Formula, Case, Theory, d_min(Hf–O) [Å], Largest bonded Hf–O distance [Å], r(Hf_surf–Cl_ads) [Å]
"hydroxylated m-HfO2(-111) with 2.3 terminal OH, 2.3 bridging OH and 2.3 H2O per nm²", "surface Hf atom (bonded to 6 O, and to Cl of the adsorbate; 2.0 Å below the adsorbate-free surface's top heavy atom) beside intact adsorbed SiMe3Cl, surface coverage 0.76 nm⁻²", r²SCAN+rVV10, 2.01, 2.19, 3.06